First-principles data

amorphous Al2O3 with 7.2 OH per nm², surface O atom (bonded to 2 Al, and to C of the adsorbate; 0.9 Å below the adsorbate-free surface's top heavy atom) beside reacted CH2 (turned into CH3 (with H from the slab, on O)), coverage 0.90 per nm² by r²SCAN+rVV10 (remark: one small patch, and a learned potential made the glass; the surface is metastable, as it has a lower form; other products may be lower) => shortest bond length O-Al 1.82 Å, longest bond length O-Al 1.89 Å, bond length O-C (to the adsorbate) 1.43 Å